Simulation summary

Compound & System & Functional & Remark & Result \\
\hline
amorphous SiO2 with 4.1 OH/nm² & reaction [C2H3O2]* + Ru(acac)3 → acac* + [C2H3O2]Ru(acac)2 (Ru(acac)3 = tris(acetylacetonato)ruthenium) at a full inhibitor layer of acetic acid (bound by AcOH + OH* → C2H3O2* + H2O; 3.4 per nm²), less one molecule per cell,, cell footprint 1.45 nm², gas pressure set to 10 Pa & transition-state theory on rev-vdW-DF2//r2SCAN+rVV10 & not checked against measurements; crowded by its periodic images; one patch of a glass that a learned potential made; the slab has a lower form; with estimated vibrations & base-10 logarithm of the unimolecular rate constant from the adsorbed state in s⁻¹ at 250 °C -11.4 \\
amorphous Si3N4 with surface densities of 4.3 NH2 and 4.3 NH per nm² & reaction [C2H3O2]* + Ru(acac)3 → acac* + [C2H3O2]Ru(acac)2 (Ru(acac)3 = tris(acetylacetonato)ruthenium) at a full inhibitor layer of acetic acid (bound by AcOH + NH2* → C2H3O2* + NH3; 4.3 per nm²), less one molecule per cell,, cell footprint 1.16 nm², gas pressure set to 10 Pa & transition-state theory on HSE06-D3(BJ)//r2SCAN+rVV10 & not checked against measurements; its edge-sharing tetrahedra may be unusually reactive; one patch of a glass that a learned potential made; the slab has a lower form; with estimated vibrations & base-10 logarithm of the unimolecular rate constant from the adsorbed state in s⁻¹ at 250 °C -24.3 \\
clean W(110) & reaction HfCp(NMe2)3 → Hf(C5H5)(NMe2)2* + NMe2* (HfCp(NMe2)3 = (cyclopentadienyl)tris(dimethylamido)hafnium) at a full inhibitor layer of isopropanol (bound by iPrOH → C3H7O* + ½ H2; 4.0 per nm²), less one molecule per cell,, cell footprint 1.48 nm², gas pressure set to 10 Pa & transition-state theory on rev-vdW-DF2//r2SCAN+rVV10 & not checked against measurements; an unconfirmed saddle; the inhibitors move aside, over an unknown barrier; with estimated vibrations & base-10 logarithm of the unimolecular rate constant from the adsorbed state in s⁻¹ at 250 °C -15.8 \\
amorphous Al2O3 with 7.2 OH/nm² & reaction Si2H6 → SiH2(SiH3)* + H*, cell footprint 1.11 nm², gas pressure set to 10 Pa & transition-state theory on HSE06-D3(BJ)//r2SCAN+rVV10 & r2SCAN+rVV10 missed its lab check on sticking probabilities; a lower path may exist; includes a surface proton's move; one patch of a glass that a learned potential made; the saddle may be that of another motion; the slab has a lower form; with estimated vibrations & base-10 logarithm of the unimolecular rate constant from the adsorbed state in s⁻¹ at 250 °C -1.3 \\
clean Ru(0001) & reaction [CHO2]* + Ru(EtCp)2 → EtCp* + [CHO2]Ru(EtCp)* (Ru(EtCp)2 = bis(ethylcyclopentadienyl)ruthenium) at a full inhibitor layer of HCOOH (bound by HCOOH → CHO2* + ½ H2; 7.6 per nm²), cell footprint 1.57 nm², gas pressure set to 10 Pa & transition-state theory on optB88-vdW//r2SCAN+rVV10 & not checked against measurements; from a constrained structure, not a true saddle; its electronic state is in doubt; with estimated vibrations & base-10 logarithm of the unimolecular rate constant from the adsorbed state in s⁻¹ at 250 °C -33.1 \\
amorphous HfO2 with 6.7 OH/nm² & reaction HCOOH → O2CH* + H* (by O-H scission), cell footprint 1.19 nm², gas pressure set to 10 Pa & transition-state theory on optB88-vdW//r2SCAN+rVV10 & r2SCAN+rVV10 missed its lab check on sticking probabilities; one patch of a glass that a learned potential made; the saddle may be that of another motion; with estimated vibrations & base-10 logarithm of the unimolecular rate constant from the adsorbed state in s⁻¹ at 250 °C 9.3 \\
bare Mo(110) & reaction MoCl5 → MoCl4* + Cl* at a full inhibitor layer of HCOOH (bound by HCOOH → CHO2* + ½ H2; 7.2 per nm²), 1.54 nm² cell, gas at 10 Pa & transition-state theory on optB88-vdW//r2SCAN+rVV10 & not checked against measurements; each molecule is taken to wait as the bound ion; the adsorbed precursor is ionized, so this holds only at about one per cell; the inhibitors move aside, over an unknown barrier; with estimated vibrations & base-10 logarithm of the unimolecular rate constant from the adsorbed state in s⁻¹ at 400 °C -5.2 \\
clean Cu(111) & reaction SiH3(NiPr2) → C6H16NSi* + H* (by C-H scission; SiH3(NiPr2) = (diisopropylamino)silane) at a full inhibitor layer of butanethiol (bound by BuSH → C4H9S* + ½ H2; 6.1 per nm²), less one molecule per cell,, cell footprint 1.48 nm², gas pressure set to 10 Pa & transition-state theory on optB88-vdW//r2SCAN+rVV10 & not checked against measurements; with estimated vibrations & base-10 logarithm of the unimolecular rate constant from the adsorbed state in s⁻¹ at 250 °C -15.2 \\
pristine (100) surface of TiN & reaction MoO2Cl2 → MoO2Cl* + Cl* at a full inhibitor layer of CF3COOH (bound by CF3COOH → C2O2F3* + ½ H2; 5.6 per nm²), cell footprint 1.78 nm², gas pressure set to 10 Pa & transition-state theory on optB88-vdW//r2SCAN+rVV10 & not checked against measurements; a higher saddle may lie on the way; its electronic state is in doubt; with estimated vibrations & base-10 logarithm of the unimolecular rate constant from the adsorbed state in s⁻¹ at 400 °C -12.4 \\
GaN(0001) with 75% of the surface Ga atoms bearing OH and 25% bearing H2O & reaction O-H* + SiMe3(NMe2) → O-SiMe3* + HNMe2 (SiMe3(NMe2) = (dimethylamino)trimethylsilane), cell footprint 1.05 nm², gas pressure set to 10 Pa & transition-state theory on rev-vdW-DF2//r2SCAN+rVV10 & this method missed its lab check on sticking probabilities; the polar slab has an unscreened field; the saddle may be that of another motion; the slab has a lower form; with estimated vibrations & base-10 logarithm of the unimolecular rate constant from the adsorbed state in s⁻¹ at 250 °C -5.1 \\
Cu2O(100) with 5.6×10¹⁴ cm⁻² bridging OH (copper native oxide model) & reaction Hf(NMe2)4 → Hf(NMe2)3* + NMe2* (Hf(NMe2)4 = tetrakis(dimethylamido)hafnium) at a full inhibitor layer of bis(dimethylamino)dimethylsilane (bound by SiMe2(NMe2)2 + H* → SiC4H12N* + C2H7N; 1.4 per nm²), less one molecule per cell,, cell footprint 1.43 nm², gas pressure set to 10 Pa & transition-state theory on rev-vdW-DF2//r2SCAN+rVV10 & not checked against measurements; from a constrained structure, not a true saddle; with estimated vibrations & base-10 logarithm of the unimolecular rate constant from the adsorbed state in s⁻¹ at 250 °C 6.6 \\
Si(100)-(2×1):H with one H per dimer atom & reaction Si-H* + MoO2Cl2 → Si-Cl* + MoHO2Cl at a full inhibitor layer of butylphosphonic acid (bound by BuPO3H2 + H* → PC4H10O3* + H2; 5.1 per nm²), cell footprint 1.18 nm², gas pressure set to 10 Pa & transition-state theory on optB88-vdW//r2SCAN+rVV10 & not checked against measurements; a higher saddle may lie on the way; from a constrained structure, not a true saddle; the true top may be higher; with estimated vibrations & base-10 logarithm of the unimolecular rate constant from the adsorbed state in s⁻¹ at 400 °C -9.5 \\
amorphous Ta2O5 with 4.7 OH/nm² & reaction O-H* + Ru(EtCp)(NC4H4) → O-Ru(NC4H4)* + EtCpH (Ru(EtCp)(NC4H4) = (ethylcyclopentadienyl)(pyrrolyl)ruthenium), cell footprint 1.27 nm², gas pressure set to 10 Pa & transition-state theory on optB88-vdW//r2SCAN+rVV10 & r2SCAN+rVV10 missed its lab check on sticking probabilities; one patch of a glass that a learned potential made; the slab has a lower form; with estimated vibrations & base-10 logarithm of the unimolecular rate constant from the adsorbed state in s⁻¹ at 250 °C -7.6 \\
amorphous TiO2 with 4.1 OH/nm² & reaction MoCl5 → MoCl4* + Cl* at a full inhibitor layer of aniline (bound by aniline + OH* → C6H6N* + H2O; 2.7 per nm²), less one molecule per cell,, cell footprint 1.46 nm², gas pressure set to 10 Pa & transition-state theory on HSE06-D3(BJ)//r2SCAN+rVV10 & not checked against measurements; one patch of a glass that a learned potential made; with estimated vibrations & base-10 logarithm of the unimolecular rate constant from the adsorbed state in s⁻¹ at 400 °C 3.5 \\
bare C54-TiSi2(001) & reaction MoCp2H2 → C10H11Mo* + H* (by C-H scission, with further changes of bonds; MoCp2H2 = bis(cyclopentadienyl)dihydridomolybdenum), 1.57 nm² cell, gas at 10 Pa & transition-state theory on rev-vdW-DF2//r2SCAN+rVV10 & this method missed its lab check on sticking probabilities; a higher saddle may lie on the way; the adsorbed molecule has a nearly broken bond; the slab has a lower form; with estimated vibrations & base-10 logarithm of the unimolecular rate constant from the adsorbed state in s⁻¹ at 250 °C 10.7 \\
amorphous MoO3 with 4.1 OH/nm² (model of the native oxide on Mo) & reaction Ru(dmbd)(CO)3 → C9H9O3Ru* + H* (by C-H scission; Ru(dmbd)(CO)3 = tricarbonyl(2,3-dimethylbutadiene)ruthenium), cell footprint 1.46 nm², gas pressure set to 10 Pa & transition-state theory on HSE06-D3(BJ)//r2SCAN+rVV10 & r2SCAN+rVV10 missed its lab check on sticking probabilities; an electron probably moves on adsorption; from a constrained structure, not a true saddle; one patch of a glass that a learned potential made; with estimated vibrations & base-10 logarithm of the unimolecular rate constant from the adsorbed state in s⁻¹ at 250 °C 1.4 \\